compound & symmetry & system & functional & remark & result \\
\hline
ordered Hf0.5Zr0.5O2 & No. 7 & V_O-V_Zr pair, O site, 1 Hf + 2 Zr neighbours at a mean 2.11 Å, net moment 0 μB at charge 0 and 1 μB at charge -1 & HISS & one charge is never the lowest (negative U); such values missed their lab check & relaxation energy (charge -1, from the geometry of charge 0) 4.20 eV \\
baddeleyite-type HfO2 & - & W_i, total magnetic moment 0 μB for q = 0 and 1 μB for q = -1 & DD-r²SCAN & the spin is unsure; a lower electronic state was found; such values missed their lab check & relaxation energy (charge 0, from the geometry of charge -1) 1.07 eV; Huang Rhys factor (charge 0, from the geometry of charge -1) 37; effective phonon energy (charge 0, along the 0/-1 configuration coordinate) 23 meV; effective phonon energy (charge -1, along the 0/-1 configuration coordinate) 22 meV \\
alpha-Al2O3 & - & Si_Al-H_i pair, total magnetic moment 1 μB for q = +1 and 0 μB for q = 0, metastable configuration at q = 0 & DD-r²SCAN & one charge is never the lowest (negative U); such values missed their lab check & relaxation energy (charge +1, from the geometry of charge 0) 2.69 eV; Huang Rhys factor (charge +1, from the geometry of charge 0) 46; effective phonon energy (charge +1, along the +1/0 configuration coordinate) 54 meV; relaxation energy (charge 0, from the geometry of charge +1) 2.58 eV; Huang Rhys factor (charge 0, from the geometry of charge +1) 44; effective phonon energy (charge 0, along the +1/0 configuration coordinate) 54 meV \\
diamond cubic Si & - & Bi_Si-F_i pair, total magnetic moment 0 μB for q = +2 and 1 μB for q = +1 & DFT-HSE06 & one charge is never the lowest (negative U); the pair isn't bound at some charges; from an extrapolated curve; such values missed their lab check & relaxation energy (charge +1, from the geometry of charge +2) 0.08 eV; Huang Rhys factor (charge +1, from the geometry of charge +2) 6.0 \\
bixbyite In2O3 & - & C_O, total magnetic moment 0 μB for q = +6 and 1 μB for q = +5 & DFT-r2SCAN & it has rearranged away from the named sites; one charge is never the lowest (negative U); an unsure charge correction; such values missed their lab check & relaxation energy (charge +6, from the geometry of charge +5) 0.49 eV; Huang Rhys factor (charge +6, from the geometry of charge +5) 16; effective phonon energy (charge +6, along the +6/+5 configuration coordinate) 20 meV; effective phonon energy (charge +5, along the +6/+5 configuration coordinate) 11 meV \\
hexagonal La2O3 & No. 164 & Bi_La, total magnetic moment 0 μB for q = +2 and 1 μB for q = +1 & HISS & one charge is never the lowest (negative U); such values missed their lab check & relaxation energy (charge +2, from the geometry of charge +1) 2.23 eV; relaxation energy (charge +1, from the geometry of charge +2) 1.80 eV \\
wurtzite OZn & No. 186 & Mo_Zn, total magnetic moment 0 μB for q = +4 and 1 μB for q = +3 & HISS & an unsure charge correction; such values missed their lab check & relaxation energy (charge +4, from the geometry of charge +3) 1.17 eV; Huang Rhys factor (charge +4, from the geometry of charge +3) 39; effective phonon energy (charge +4, along the +4/+3 configuration coordinate) 27 meV; relaxation energy (charge +3, from the geometry of charge +4) 1.29 eV; Huang Rhys factor (charge +3, from the geometry of charge +4) 43; effective phonon energy (charge +3, along the +4/+3 configuration coordinate) 27 meV \\
BN & F-43m & Fe on B's site, net spin 5 μB at charge 0 and 4 μB at charge -1 & DFT-HSE06 & such values missed their lab check & relaxation energy (charge 0, from the geometry of charge -1) 0.39 eV; Huang Rhys factor (charge 0, from the geometry of charge -1) 2.8; effective phonon energy (charge 0, along the 0/-1 configuration coordinate) 126 meV; relaxation energy (charge -1, from the geometry of charge 0) 0.39 eV; Huang Rhys factor (charge -1, from the geometry of charge 0) 2.8; effective phonon energy (charge -1, along the 0/-1 configuration coordinate) 128 meV \\
quartz (O2Si) & No. 154 & Al_Si-V_O pair, total magnetic moment 0 μB for q = +1 and 1 μB for q = 0, metastable configuration at q = +1 & DFT-HSE06 & it has rearranged away from the named sites; one charge is never the lowest (negative U); such values missed their lab check & relaxation energy (charge +1, from the geometry of charge 0) 3.02 eV; relaxation energy (charge 0, from the geometry of charge +1) 2.84 eV \\
wurtzite AlN & P63mc & interstitial Al, net spin 1 μB at charge 0 and 0 μB at charge -1, in a metastable form at charge 0 & DD-r²SCAN & such values missed their lab check & relaxation energy (charge 0, from the geometry of charge -1) 1.08 eV; Huang Rhys factor (charge 0, from the geometry of charge -1) 35; effective phonon energy (charge 0, along the 0/-1 configuration coordinate) 26 meV; relaxation energy (charge -1, from the geometry of charge 0) 0.96 eV; Huang Rhys factor (charge -1, from the geometry of charge 0) 30; effective phonon energy (charge -1, along the 0/-1 configuration coordinate) 27 meV \\
wurtzite GaN & - & P_N-F_i pair, total magnetic moment 0 μB for q = +3 and 1 μB for q = +2, metastable configuration at q = +2 & DFT-r2SCAN & it has rearranged away from the named sites; one charge is never the lowest (negative U); such values missed their lab check & relaxation energy (charge +3, from the geometry of charge +2) 1.07 eV; Huang Rhys factor (charge +3, from the geometry of charge +2) 46; effective phonon energy (charge +3, along the +3/+2 configuration coordinate) 21 meV; effective phonon energy (charge +2, along the +3/+2 configuration coordinate) 23 meV; emission width at 0 K (hole capture at charge +2) 0.42 eV \\
Si2N2O & Cmc21 & Ni on Si's site, net spin 5 μB at charge +1 and 4 μB at charge 0 & HISS & the spin is unsure; such values missed their lab check & relaxation energy (charge +1, from the geometry of charge 0) 0.92 eV; Huang Rhys factor (charge +1, from the geometry of charge 0) 16; effective phonon energy (charge +1, along the +1/0 configuration coordinate) 46 meV; relaxation energy (charge 0, from the geometry of charge +1) 1.07 eV; Huang Rhys factor (charge 0, from the geometry of charge +1) 17; effective phonon energy (charge 0, along the +1/0 configuration coordinate) 54 meV \\
diamond (C) & - & Co_C, total magnetic moment 2 μB for q = -1 and 3 μB for q = -2 & HISS & such values missed their lab check & relaxation energy (charge -1, from the geometry of charge -2) 0.24 eV; Huang Rhys factor (charge -1, from the geometry of charge -2) 4.2; effective phonon energy (charge -1, along the -1/-2 configuration coordinate) 57 meV; relaxation energy (charge -2, from the geometry of charge -1) 0.25 eV; Huang Rhys factor (charge -2, from the geometry of charge -1) 4.4; effective phonon energy (charge -2, along the -1/-2 configuration coordinate) 58 meV \\
rutile O2Sn & No. 136 & Ga_Sn, total magnetic moment 1 μB for q = 0 and 0 μB for q = -1 & DFT-r2SCAN & from an extrapolated curve; such values missed their lab check & relaxation energy (charge 0, from the geometry of charge -1) 0.31 eV; Huang Rhys factor (charge 0, from the geometry of charge -1) 4.7 \\
antiferrodistortive O3SrTi & - & Ru_Ti, total magnetic moment 2 μB for q = +2 and 3 μB for q = +1 & DFT-r2SCAN & depends on the cell's size; may include a distortion of the host itself; from an extrapolated curve; such values missed their lab check & relaxation energy (charge +2, from the geometry of charge +1) 0.63 eV; Huang Rhys factor (charge +2, from the geometry of charge +1) 12 \\
rutile O2Ti & - & Hg_Ti, total magnetic moment 0 μB for q = 0 and 1 μB for q = -1, metastable configuration at q = -1 & DFT-HSE06 & one charge is never the lowest (negative U); depends on the cell's size; from an extrapolated curve; such values missed their lab check & relaxation energy (charge 0, from the geometry of charge -1) 0.93 eV; Huang Rhys factor (charge 0, from the geometry of charge -1) 18 \\
3C-GaP & - & V_Ga, total magnetic moment 1 μB for q = -2 and 0 μB for q = -3 & DFT-HSE06 & such values missed their lab check & relaxation energy (charge -2, from the geometry of charge -3) 0.22 eV; Huang Rhys factor (charge -2, from the geometry of charge -3) 13; effective phonon energy (charge -2, along the -2/-3 configuration coordinate) 16 meV; relaxation energy (charge -3, from the geometry of charge -2) 0.29 eV; Huang Rhys factor (charge -3, from the geometry of charge -2) 16; effective phonon energy (charge -3, along the -2/-3 configuration coordinate) 18 meV \\
cubic AsB & - & K_B & DFT-HSE06 & not converged with the cell's size; unreliable, as a larger cell changes the relaxation energy greatly & relaxation energy (hole capture at charge -1) 0.20 eV; mean phonon energy (hole capture at charge -1) 42 meV \\
4H-CSi & - & Si_C-V_C pair, hexagonal and quasi-cubic C sites, net spin 1 μB at charge +1 and 0 μB at charge 0, metastable configuration at charge +1 & DD-r²SCAN & such values missed their lab check & relaxation energy (charge +1, from the geometry of charge 0) 0.59 eV; Huang Rhys factor (charge +1, from the geometry of charge 0) 15; effective phonon energy (charge +1, along the +1/0 configuration coordinate) 36 meV; relaxation energy (charge 0, from the geometry of charge +1) 0.59 eV; Huang Rhys factor (charge 0, from the geometry of charge +1) 14; effective phonon energy (charge 0, along the +1/0 configuration coordinate) 38 meV \\
beta-Ga2O3 & No. 12 & Se_O, on O bonded to 3 Ga at 1.91 Å on average, magnetization 0 μB per cell at charge +4 and 1 μB per cell at charge +3, not the lowest-energy form at charge +4 & DFT-r2SCAN & it has rearranged away from the named sites; one charge is never the lowest (negative U); an unsure charge correction; from an extrapolated curve; such values missed their lab check & relaxation energy (charge +4, from the geometry of charge +3) 1.85 eV; Huang Rhys factor (charge +4, from the geometry of charge +3) 39 \\
CaF2 & No. 225 & H_i, total magnetic moment 1 μB for q = 0 and 0 μB for q = -1 & DFT-r2SCAN & one charge is never the lowest (negative U); such values missed their lab check & relaxation energy (charge 0, from the geometry of charge -1) 2.06 eV; Huang Rhys factor (charge 0, from the geometry of charge -1) 46; effective phonon energy (charge 0, along the 0/-1 configuration coordinate) 41 meV; relaxation energy (charge -1, from the geometry of charge 0) 2.04 eV; Huang Rhys factor (charge -1, from the geometry of charge 0) 45; effective phonon energy (charge -1, along the 0/-1 configuration coordinate) 41 meV \\
β-N4Si3 & - & C_Si, total magnetic moment 0 μB for q = 0 and 1 μB for q = -1 & DFT-HSE06 & one charge is never the lowest (negative U); from an extrapolated curve; such values missed their lab check & relaxation energy (charge -1, from the geometry of charge 0) 2.21 eV; Huang Rhys factor (charge -1, from the geometry of charge 0) 50 \\
zinc-blende CdTe & - & Cr_Cd, total magnetic moment 4 μB for q = 0 and 5 μB for q = -1 & HISS & such values missed their lab check & relaxation energy (charge 0, from the geometry of charge -1) 0.17 eV; Huang Rhys factor (charge 0, from the geometry of charge -1) 18; effective phonon energy (charge 0, along the 0/-1 configuration coordinate) 8 meV; relaxation energy (charge -1, from the geometry of charge 0) 0.18 eV; Huang Rhys factor (charge -1, from the geometry of charge 0) 18; effective phonon energy (charge -1, along the 0/-1 configuration coordinate) 8 meV \\